r²SCAN+rVV10//PBE0-D3(BJ) predicts that the gas-phase reaction Al(N(CH3)2)2(acac) → Al(N(CH3)2)2(CH3) + CH3C(O)CHCO (acac: acetylacetonate) (remark: not checked against measurements) has a reaction enthalpy at 298 K of 340.0 kJ/mol.

ωB97M-V//ωB97X-D3(BJ) gives the gas-phase reaction CH3C(O)OH + Si(O)(OSiH3)3 → CH2C(O)OH + Si(OH)(OSiH3)3 (second reactant: a molecular model of a non-bridging oxygen, which is an Si-O radical; surface modeled: silica) (remark: not checked against measurements) a reaction enthalpy at 298 K of -96.0 kJ/mol, a Gibbs energy of reaction at 100 °C and 1 bar of -91.8 kJ/mol, a Gibbs energy of reaction at 200 °C and 1 bar of -91.6 kJ/mol, a Gibbs energy of reaction at 300 °C and 1 bar of -91.8 kJ/mol and a Gibbs energy of reaction at 400 °C and 1 bar of -92.3 kJ/mol.

PW6B95-D3(BJ)//ωB97X-D3(BJ) predicts that the vapor-phase ligand metathesis of Ir(CH$_{2}$CHCH$_{2}$)(CO)$_{3}$ with Al(CH$_{3}$)$_{3}$ giving Ir(CH$_{3}$)(CO)$_{3}$ and Al(CH$_{2}$CHCH$_{2}$)(CH$_{3}$)$_{2}$ (remark: not checked against measurements) has a reaction enthalpy at 298 K of 36.7 kJ/mol.

PW6B95-D3(BJ)//ωB97X-D3(BJ) predicts that the reaction of WOCl$_{4}$ with H$_{2}$O$_{2}$ to form WO(OOH)Cl$_{3}$ and HCl in the gas phase (remark: the same calculation in ωB97M-V missed its lab check on transition metals' reaction enthalpies) has a reaction enthalpy at 298 K of -10.4 kJ/mol.

CCSD(T)//ωB97X-D3(BJ) predicts that the reaction of Nb(CH$_{3}$)$_{3}$Cl$_{2}$ with HCl to form Nb(CH$_{3}$)$_{2}$Cl$_{3}$ and CH$_{4}$ in the gas phase (remark: the same calculation in ωB97M-V missed its lab check on transition metals' reaction enthalpies) has a reaction enthalpy at 298 K of -151.3 kJ/mol.

PBE0-D3(BJ) predicts that the gas-phase reaction Zr(N(CH3)2)3Cp → Zr(N(CH3)2)2(CH3N)Cp + CH3 (remark: not checked against measurements) has a reaction enthalpy at 298 K of 325.8 kJ/mol and a reaction entropy at 298 K and 1 bar of 183 J/(mol K).

PBE0-D3(BJ) predicts that the gas-phase reaction Al(CH3CH(CH2)CH3)2(acac) → Al(CH3CH(CH2)CH3)(acac) + CH3CH(CH2)CH3 (acac: acetylacetonate) (remark: not checked against measurements) has a reaction enthalpy at 298 K of 299.2 kJ/mol and a reaction entropy at 298 K and 1 bar of 210 J/(mol K).

r²SCAN-D4//ωB97X-D3(BJ) gives the gas-phase protolysis NiCp2 + HCl → NiCpCl + CpH (remark: the same calculation in ωB97M-V missed its lab check on transition metals' reaction enthalpies) a reaction enthalpy at 298 K of 14.9 kJ/mol.

r²SCAN-D4//ωB97X-D3(BJ) gives the vapor-phase ligand metathesis of TiF$_{4}$ with AlI$_{3}$ giving TiF$_{3}$I and AlFI$_{2}$ (remark: not checked against measurements) a reaction enthalpy at 298 K of 4.2 kJ/mol.

r²SCAN-D4//PBE0-D3(BJ) predicts that the gas-phase reaction SiH2(CH3)2 → C2H6 + SiH2 (remark: not checked against measurements) has a reaction enthalpy at 298 K of 293.7 kJ/mol.

ωB97M-V//ωB97X-D3(BJ) gives the reaction of TiCl$_{4}$ with HI to form TiCl$_{3}$I and HCl in the gas phase (remark: this method missed its lab check on transition metals' reaction enthalpies) a reaction enthalpy at 298 K of 14.6 kJ/mol, a Gibbs energy of reaction at 100 °C and 1 bar of 11.5 kJ/mol, a Gibbs energy of reaction at 200 °C and 1 bar of 11.0 kJ/mol, a Gibbs energy of reaction at 300 °C and 1 bar of 10.5 kJ/mol and a Gibbs energy of reaction at 400 °C and 1 bar of 10.1 kJ/mol.

CCSD(T)//PBE0-D3(BJ) predicts that the gas-phase reaction ZrBr4 + NH3 → ZrBr3(NH2) + HBr (remark: not checked against measurements) has a reaction enthalpy at 298 K of 78.3 kJ/mol.

PW6B95-D3(BJ)//ωB97X-D3(BJ) predicts that the vapor-phase ligand metathesis of SiH(CH$_{3}$)$_{3}$ with BH$_{3}$ giving SiH$_{2}$(CH$_{3}$)$_{2}$ and BH$_{2}$CH$_{3}$ (remark: not checked against measurements) has a reaction enthalpy at 298 K of -13.8 kJ/mol.

r²SCAN-D4//PBE0-D3(BJ) gives the gas-phase reaction Zr(CH3O)(MeCp)2(CH3) → Zr(CH3O)(MeCp)2 + CH3 (remark: not checked against measurements) a reaction enthalpy at 298 K of 228.3 kJ/mol.

CCSD(T)//PBE0-D3(BJ) predicts that the gas-phase reaction BH2(vinyl) → BH3 + C2H2 (remark: not checked against measurements) has a reaction enthalpy at 298 K of 198.3 kJ/mol.

PBE0-D3(BJ)//ωB97X-D3(BJ) gives the gas-phase ligand exchange NiCp2 + Al(CH3)3 → Ni(CH3)Cp + Al(CH3)2Cp (remark: not checked against measurements) a reaction enthalpy at 298 K of 104.4 kJ/mol.